Relaxed structures from a DFT study of these cases:
- the reaction Ga(Me2amd)* + F* + H(Me2amd)(g) → Ga(Me2amd)2* + HF(g) (Me2amd = N,N'-dimethylacetamidinate) at a top Ga atom (originally bonded to 5 F) on amorphous GaF3
- the reaction Ga(Me2amd)2* + F* → Ga vacancy + GaF(Me2amd)2(g) (Me2amd = N,N'-dimethylacetamidinate) at a top Ga atom (originally bonded to 5 F) on amorphous GaF3
- the reaction Ga* + 3 F* → Ga vacancy + GaF3(g) at a top Ga atom (originally bonded to 5 F) on amorphous GaF3
- the reaction Ga* + 3 F* + 2 H(Me2amd)(g) → Ga vacancy + GaF(Me2amd)2(g) + 2 HF(g) (Me2amd = N,N'-dimethylacetamidinate) at a top Ga atom (originally bonded to 5 F) on amorphous GaF3
- the vacancy left by removing a top Ga atom (originally bonded to 5 F) and 3 F on amorphous GaF3
- a top Ga atom (originally bonded to 5 F) carrying 1 Me2amd (the surface has 1 F fewer; Me2amd = N,N'-dimethylacetamidinate) on amorphous GaF3
- a top Ga atom (originally bonded to 5 F) carrying 2 Me2amd (the surface has 2 F fewer; Me2amd = N,N'-dimethylacetamidinate) on amorphous GaF3

They can include metastable forms and reference structures, such as a clean host or a free molecule. Learned potentials proposed many of the starting structures, and made any amorphous part.

A slab (C8F70Ga24H18N4), relaxed in r2SCAN+rVV10 with the first 37 atoms held:
124
Lattice="11.8 0 0 0 11.8 0 0 0 30" pbc="T T F"
F 5.499 10.3 6
F 2.721 4.565 6.251
F 8.123 4.655 6.911
F 0.906 1.278 6.956
F 5.497 5.391 7.026
F 10.036 0.454 7.3
F 3.39 7.111 7.346
F 7.75 7.463 7.412
Ga 3.699 5.171 7.524
F 10.577 3.028 7.555
Ga 5.578 10.918 7.602
F 7.37 11.511 7.599
F 5.22 0.968 7.843
Ga 7.06 5.948 7.872
F 0.721 6.88 7.936
F 3.733 10.646 8.024
Ga 11.488 1.407 8.189
F 8.195 2.291 8.338
F 4.308 3.477 8.263
Ga 9.163 3.945 8.331
F 10.085 5.64 8.307
F 1.759 9.291 8.547
Ga 8.721 0.465 8.625
Ga 2.305 7.481 8.839
F 2.752 1.047 8.898
F 10.232 8.165 8.928
F 5.935 9.578 8.884
F 2.911 5.622 9.138
F 5.808 6.727 9.138
F 9.158 10.447 9.086
Ga 2.246 11.035 9.052
F 0.512 11.544 9.05
Ga 4.396 1.905 9.258
F 7.716 4.903 9.253
Ga 11.276 6.661 9.362
F 0.51 2.511 9.515
F 10.194 1.097 9.606
F 3.763 8.161 9.829
F 0.265 5.075 9.913
F 9.896 3.637 10.004
F 4.71 0.158 10.144
F 5.978 2.266 10.191
F 1.028 7.482 10.23
Ga 5.653 8.228 10.222
F 7.764 0.464 10.275
F 7.619 8.209 10.327
Ga 9.284 9.068 10.276
F 3.476 2.777 10.635
F 2.713 10.685 10.819
Ga 11.542 3.538 10.898
F 10.076 6.739 10.87
F 10.896 9.255 11.209
F 5.809 4.721 11.447
F 5.28 9.639 11.373
F 8.034 3.113 11.514
Ga 7.054 1.5 11.65
F 2.924 5.965 11.693
F 8.715 10.1 11.736
F 1.484 1.138 11.777
F 1.387 3.792 11.781
F 5.386 7.182 11.768
Ga 4.347 11.214 11.82
F 11.063 2.162 12.054
F 10.729 4.613 12.201
F 6.084 0.007 12.25
Ga 2.694 2.547 12.323
F 8.289 5.645 12.467
F 11.104 11.46 12.53
F 3.848 1.063 12.601
Ga 4.61 5.619 12.567
F 0.164 6.83 12.613
Ga 7.164 4.208 12.782
Ga 10.111 6.264 12.82
F 6.063 2.578 12.852
F 2.205 8.303 12.855
F 3.766 3.922 13.021
F 9.554 8.051 13.044
Ga 10.219 9.843 12.967
F 8.237 1.122 13.106
Ga 1.888 6.471 13.177
Ga 0.271 1.09 13.309
F 3.627 10.353 13.291
F 5.989 5.271 13.812
F 0.08 9.34 13.829
F 1.746 2.3 13.898
H 10.019 3.256 13.929
F 3.704 6.533 13.914
Ga 1.911 9.754 13.97
H 6.772 10.084 14.008
F 1.49 11.536 14.002
F 7.93 3.463 14.299
F 1.421 5.306 14.374
F 9.364 10.432 14.386
F 10.097 5.878 14.527
H 11.611 3.605 14.589
C 10.694 3.038 14.743
N 11.047 1.61 14.825
Ga 7.705 1.559 14.919
C 6.382 10.374 14.984
N 6.446 0.008 15.118
H 5.362 9.999 15.078
H 3.454 0.921 15.502
H 4.418 3.355 15.479
F 2.361 9.271 15.576
C 5.556 0.794 15.698
C 10.398 0.837 15.694
H 10.235 3.358 15.676
H 7.006 9.876 15.733
N 6.041 2.035 15.822
H 0.265 11.308 15.821
C 4.187 0.422 16.144
N 9.17 1.152 16.106
H 4.01 11.15 16.108
C 5.242 3.184 16.181
H 5.876 4.068 16.167
C 11.132 11.506 16.336
H 10.536 10.6 16.399
H 8.499 11.206 17.132
H 4.014 0.781 17.16
H 4.822 3.087 17.187
C 8.653 0.475 17.301
H 11.397 0.018 17.352
H 7.699 0.926 17.569
H 9.335 0.606 18.141

A slab (C8F70Ga24H18N4), relaxed in r2SCAN+rVV10 with the first 37 atoms held:
124
Lattice="11.8 0 0 0 11.8 0 0 0 30" pbc="T T F"
F 5.499 10.3 6
F 2.721 4.565 6.251
F 8.123 4.655 6.911
F 0.906 1.278 6.956
F 5.497 5.391 7.026
F 10.036 0.454 7.3
F 3.39 7.111 7.346
F 7.75 7.463 7.412
Ga 3.699 5.171 7.524
F 10.577 3.028 7.555
Ga 5.578 10.918 7.602
F 7.37 11.511 7.599
F 5.22 0.968 7.843
Ga 7.06 5.948 7.872
F 0.721 6.88 7.936
F 3.733 10.646 8.024
Ga 11.488 1.407 8.189
F 8.195 2.291 8.338
F 4.308 3.477 8.263
Ga 9.163 3.945 8.331
F 10.085 5.64 8.307
F 1.759 9.291 8.547
Ga 8.721 0.465 8.625
Ga 2.305 7.481 8.839
F 2.752 1.047 8.898
F 10.232 8.165 8.928
F 5.935 9.578 8.884
F 2.911 5.622 9.138
F 5.808 6.727 9.138
F 9.158 10.447 9.086
Ga 2.246 11.035 9.052
F 0.512 11.544 9.05
Ga 4.396 1.905 9.258
F 7.716 4.903 9.253
Ga 11.276 6.661 9.362
F 0.51 2.511 9.515
F 10.194 1.097 9.606
F 3.774 8.136 9.845
F 0.275 5.064 9.915
F 9.914 3.635 10.014
F 4.713 0.151 10.151
F 1.026 7.486 10.23
F 7.632 8.149 10.248
Ga 5.666 8.24 10.214
F 7.7 0.46 10.263
F 5.909 2.276 10.252
Ga 9.254 9.072 10.27
F 3.411 2.875 10.594
F 2.758 10.605 10.756
Ga 11.561 3.541 10.899
F 10.139 6.629 10.866
F 10.757 9.381 11.278
F 7.985 3.057 11.411
F 5.268 9.649 11.395
F 5.772 4.74 11.52
Ga 7.024 1.471 11.694
F 8.478 10.034 11.699
F 11.533 1.885 11.802
F 1.423 3.872 11.783
F 2.989 6.06 11.822
F 5.534 7.226 11.786
Ga 4.275 11.192 11.824
F 3.583 1.122 12.344
F 10.722 4.41 12.31
F 5.943 0.071 12.369
Ga 2.789 2.792 12.351
F 8.32 5.63 12.357
F 1.158 11.375 12.489
F 0.198 6.704 12.623
Ga 4.704 5.752 12.671
Ga 7.237 4.178 12.76
Ga 10.147 6.166 12.797
F 1.99 8.56 12.821
F 10.463 11.581 12.812
F 6.097 2.605 12.911
F 9.493 7.951 12.902
F 8.265 0.984 13.032
Ga 9.841 9.834 13.08
F 3.799 4.029 13.205
Ga 1.963 6.779 13.263
Ga 0.055 0.915 13.386
F 3.488 10.585 13.36
H 7.164 8.836 13.482
F 1.61 2.084 13.598
F 6.099 5.269 13.864
F 3.872 6.856 13.898
F 11.533 9.463 13.871
Ga 1.547 10.141 13.885
F 8.353 3.46 14
F 10.656 1.986 14.288
F 1.648 5.651 14.544
F 10.055 5.925 14.53
C 7.496 8.981 14.507
N 8.575 9.977 14.511
H 5.686 0.094 14.838
Ga 8.795 1.515 14.84
F 0.774 11.718 14.809
H 7.814 8.011 14.899
H 6.643 9.343 15.084
H 4.904 1.62 15.236
F 2.089 9.368 15.354
C 5.661 0.9 15.57
N 6.975 1.488 15.654
C 8.95 10.514 15.677
N 9.607 11.666 15.671
H 9.48 4.535 16.3
H 5.329 0.471 16.522
N 8.664 2.614 16.483
H 11.01 1.083 16.616
C 7.367 2.357 16.582
C 10.398 0.218 16.859
H 8.798 8.733 16.864
C 8.587 9.8 16.945
C 9.341 3.752 17.052
H 7.511 9.904 17.108
H 11.072 11.201 17.121
H 6.168 3.985 17.215
H 10.33 3.455 17.408
C 6.453 2.993 17.574
H 9.778 0.482 17.719
H 5.544 2.411 17.704
H 9.098 10.21 17.809
H 8.79 4.169 17.899
H 6.944 3.118 18.538

A slab (C8F70Ga24H18N4), relaxed in r2SCAN+rVV10 with the first 37 atoms held:
124
Lattice="11.8 0 0 0 11.8 0 0 0 30" pbc="T T F"
F 5.499 10.3 6
F 2.721 4.565 6.251
F 8.123 4.655 6.911
F 0.906 1.278 6.956
F 5.497 5.391 7.026
F 10.036 0.454 7.3
F 3.39 7.111 7.346
F 7.75 7.463 7.412
Ga 3.699 5.171 7.524
F 10.577 3.028 7.555
Ga 5.578 10.918 7.602
F 7.37 11.511 7.599
F 5.22 0.968 7.843
Ga 7.06 5.948 7.872
F 0.721 6.88 7.936
F 3.733 10.646 8.024
Ga 11.488 1.407 8.189
F 8.195 2.291 8.338
F 4.308 3.477 8.263
Ga 9.163 3.945 8.331
F 10.085 5.64 8.307
F 1.759 9.291 8.547
Ga 8.721 0.465 8.625
Ga 2.305 7.481 8.839
F 2.752 1.047 8.898
F 10.232 8.165 8.928
F 5.935 9.578 8.884
F 2.911 5.622 9.138
F 5.808 6.727 9.138
F 9.158 10.447 9.086
Ga 2.246 11.035 9.052
F 0.512 11.544 9.05
Ga 4.396 1.905 9.258
F 7.716 4.903 9.253
Ga 11.276 6.661 9.362
F 0.51 2.511 9.515
F 10.194 1.097 9.606
F 3.759 8.166 9.835
F 0.281 5.08 9.908
F 9.916 3.662 9.995
F 4.706 0.129 10.134
F 7.722 0.445 10.249
F 1.04 7.478 10.231
Ga 5.638 8.221 10.232
Ga 9.265 9.049 10.24
F 5.93 2.235 10.255
F 7.608 8.206 10.331
F 3.432 2.776 10.62
F 2.705 10.688 10.829
Ga 11.545 3.559 10.89
F 10.121 6.764 10.88
F 10.944 9.235 11.103
F 8.041 3.085 11.391
F 5.274 9.636 11.393
F 5.86 4.69 11.458
F 1.458 1.157 11.748
Ga 7.118 1.485 11.701
F 2.969 5.935 11.737
F 8.769 10.069 11.729
F 1.375 3.809 11.797
F 5.389 7.163 11.773
Ga 4.354 11.229 11.815
F 11.009 2.192 12.05
F 10.728 4.611 12.222
F 6.071 0.025 12.31
Ga 2.671 2.547 12.319
F 8.31 5.79 12.346
F 11.174 11.445 12.347
F 3.826 1.075 12.596
Ga 4.678 5.559 12.599
F 0.222 6.797 12.624
Ga 7.318 4.225 12.746
Ga 10.117 6.262 12.829
Ga 10.361 9.816 12.824
F 8.472 0.92 12.902
F 6.24 2.574 12.954
F 3.789 3.858 13.041
F 2.295 8.264 13.039
F 9.641 8.096 13.067
Ga 0.191 1.094 13.234
Ga 1.931 6.416 13.225
F 3.615 10.407 13.317
H 6.765 9.815 13.725
F 6.078 5.233 13.811
F 0.139 9.33 13.776
F 1.631 2.291 13.874
F 8.44 3.703 13.999
F 3.759 6.431 13.963
Ga 1.944 9.799 14.023
F 1.381 11.555 14.029
H 10.683 3.474 14.159
F 9.62 10.577 14.271
F 1.439 5.267 14.43
F 10.17 5.968 14.552
Ga 8.794 0.613 14.828
N 10.8 1.442 14.774
C 6.652 10.023 14.793
C 10.878 2.922 15.068
H 5.597 9.915 15.051
N 7.161 11.331 15.104
H 4.554 1.28 15.282
H 7.213 9.253 15.331
H 0.059 3.197 15.452
C 6.515 0.57 15.605
H 6.066 3.328 15.64
N 7.323 1.629 15.702
F 2.322 9.486 15.691
H 10.101 3.184 15.785
C 5.075 0.62 15.982
C 11.076 0.747 15.993
H 4.604 11.44 15.957
H 1.306 1.416 16.101
C 6.879 2.896 16.234
H 7.702 3.604 16.206
N 10.032 0.158 16.427
C 0.61 0.796 16.658
H 1.027 11.588 16.735
H 4.956 1.05 16.977
H 6.535 2.799 17.27
H 9.644 10.132 17.307
C 9.963 11.133 17.606
H 0.509 1.194 17.67
H 10.916 11.064 18.132
H 9.204 11.536 18.278

A slab (C8F70Ga24H18N4), relaxed in r2SCAN+rVV10 with the first 37 atoms held:
124
Lattice="11.8 0 0 0 11.8 0 0 0 30" pbc="T T F"
F 5.499 10.3 6
F 2.721 4.565 6.251
F 8.123 4.655 6.911
F 0.906 1.278 6.956
F 5.497 5.391 7.026
F 10.036 0.454 7.3
F 3.39 7.111 7.346
F 7.75 7.463 7.412
Ga 3.699 5.171 7.524
F 10.577 3.028 7.555
Ga 5.578 10.918 7.602
F 7.37 11.511 7.599
F 5.22 0.968 7.843
Ga 7.06 5.948 7.872
F 0.721 6.88 7.936
F 3.733 10.646 8.024
Ga 11.488 1.407 8.189
F 8.195 2.291 8.338
F 4.308 3.477 8.263
Ga 9.163 3.945 8.331
F 10.085 5.64 8.307
F 1.759 9.291 8.547
Ga 8.721 0.465 8.625
Ga 2.305 7.481 8.839
F 2.752 1.047 8.898
F 10.232 8.165 8.928
F 5.935 9.578 8.884
F 2.911 5.622 9.138
F 5.808 6.727 9.138
F 9.158 10.447 9.086
Ga 2.246 11.035 9.052
F 0.512 11.544 9.05
Ga 4.396 1.905 9.258
F 7.716 4.903 9.253
Ga 11.276 6.661 9.362
F 0.51 2.511 9.515
F 10.194 1.097 9.606
F 3.765 8.148 9.84
F 0.314 5.085 9.891
F 9.908 3.706 10.005
F 4.676 0.121 10.167
F 1.03 7.496 10.231
Ga 5.648 8.22 10.236
F 7.716 0.414 10.251
F 5.931 2.205 10.262
F 7.618 8.189 10.315
Ga 9.272 9.073 10.268
F 3.445 2.775 10.626
F 2.679 10.657 10.819
Ga 11.558 3.588 10.866
F 10.148 6.659 10.863
F 10.831 9.37 11.227
F 8.046 2.994 11.389
F 5.202 9.603 11.429
F 5.877 4.651 11.477
F 1.495 1.085 11.745
Ga 7.094 1.406 11.705
F 8.592 10.099 11.699
F 11.03 2.109 11.838
F 1.401 3.794 11.767
F 2.991 5.965 11.778
F 5.453 7.135 11.775
Ga 4.288 11.206 11.843
Ga 2.687 2.548 12.325
F 10.776 4.53 12.299
F 6.047 11.757 12.33
F 8.353 5.628 12.389
F 3.849 1.095 12.606
Ga 4.72 5.546 12.617
F 0.245 6.737 12.638
Ga 7.336 4.115 12.75
F 10.85 11.529 12.651
Ga 10.17 6.214 12.812
F 9.568 8.005 12.857
F 8.422 0.906 12.996
F 6.228 2.524 12.952
Ga 10.007 9.881 13.014
Ga 0.184 1.158 13.143
F 3.796 3.871 13.053
F 2.175 8.312 13.15
Ga 1.975 6.456 13.274
F 3.41 10.477 13.325
H 7.287 8.942 13.489
F 1.583 2.316 13.831
F 6.138 5.132 13.836
F 11.712 9.397 13.837
F 8.502 3.401 13.962
F 3.849 6.485 13.959
Ga 1.722 9.865 14.087
F 1.171 11.636 14.125
F 10.813 1.94 14.327
F 1.518 5.355 14.529
C 7.681 9.029 14.498
N 8.792 9.989 14.488
F 10.066 6.041 14.557
H 5.86 0.026 14.78
Ga 8.956 1.472 14.805
H 7.985 8.034 14.832
H 6.879 9.398 15.14
H 5.081 1.547 15.194
C 5.83 0.82 15.525
N 7.147 1.4 15.628
C 9.213 10.497 15.65
N 9.864 11.647 15.619
F 2.119 9.502 15.734
H 9.607 4.49 16.255
H 5.493 0.377 16.469
H 11.288 1.089 16.498
C 7.517 2.293 16.544
N 8.812 2.561 16.459
C 10.704 0.211 16.766
H 8.976 8.69 16.786
C 8.902 9.768 16.921
C 9.469 3.717 17.017
H 11.403 11.204 16.999
H 6.293 3.924 17.108
H 7.872 9.997 17.213
H 10.457 3.438 17.389
C 6.577 2.943 17.5
H 5.668 2.358 17.622
H 10.123 0.46 17.657
H 9.551 10.08 17.732
H 8.903 4.142 17.85
H 7.043 3.094 18.473
